1. Ba2Ca(BO3)2 [C2/m, No. 12]: DFT (r2SCAN) energy above hull 0.0 meV/atom, cohesive energy 6.34 eV/atom, density 4.72 g/cm³
2. ordered MgSn0.5Si0.5P2 [I-4, No. 82], Li(Mg), Wyckoff 2c, x = 0, y = 0.5, z = 0.25: r²SCAN with HSE06 band edges (remark: further charges may be stable) unpaired electrons (charge 0) 1, unpaired electrons (charge -1) 0.00
3. AlN, interstitial magnesium (Mg(i)) diffusion, doubly positive: RPA+ on HSE06's orbitals (remark: this method missed its lab check) migration barrier (within the (0 0 1) plane) 1.97 eV
4. alpha-Al2O3 [R-3c], Si on Al's site next to a vacancy of O: hybrid DFT (HSE06) (remark: Si_Al–v_O(-3) can rearrange into a lower defect; Si_Al–v_O can rearrange into a lower defect; shallow levels aren't counted) lowest stable charge -3 e
5. ordered ZnSe0.75S0.25 [P-43m, No. 215]: DFT (r2SCAN) energy of formation -0.88 eV per atom
6. clausthalite (PbSe), (210) facet, PbSe-terminated, with PbSe beneath, from the bulk band edges: hybrid DFT (HSE06) electron affinity 3.86 eV [experimental value: PbSe (Fm-3m): electron affinity = 4.2 eV]
7. pseudowollastonite-type BaGeO3, Va(O), site (0.22, 0.41, 0.39), multiplicity 8, Wyckoff letter f: DD-RSH-CAM (remark: further charges may be stable) transition level above valence band (+2/+1) 2.83 eV, transition level below conduction band (+2/+1) 4.92 eV, transition level above valence band (+1/0) 3.86 eV, transition level below conduction band (+1/0) 3.88 eV
8. Fe3C-type Pd3Si, Pd–Si exchange defect, charge: 0: DFT (r2SCAN) energy to exchange two nearby atoms 2.70 eV
9. polar orthorhombic HfO2 [Pca2_1, No. 29], Va(Hf)–Va(O) complex: hybrid DFT (HSE06) (remark: v_Hf–v_O(-6) may not be converged; shallow levels aren't counted) lowest stable charge -6 e
10. brownmillerite-type Ca2MnGaO5 [Ima2, No. 46], Ga–Mn exchange defect, charge: 0: r²SCAN+U energy to exchange two nearby atoms 1.05 eV
11. In2(CN2)3 [R-3c], interstitial In: r²SCAN with HSE06 band edges (remark: further charges may be stable) zero phonon line (hole capture at charge +2) 1.78 eV, relaxation energy (hole capture at charge +2) 0.95 eV, mean phonon energy (hole capture at charge +2) 62 meV, lower bound on the Huang Rhys factor (hole capture at charge +2) 15.5, classical barrier to nonradiative capture (hole capture at charge +2) 0.18 eV, emission peak if radiative (hole capture at charge +2) 0.83 eV
12. AgZnPO4 [P2_1/c, No. 14], small electron polaron: DFT (r2SCAN) (remark: no self-trapped carrier was found) trapping energy 0.00 eV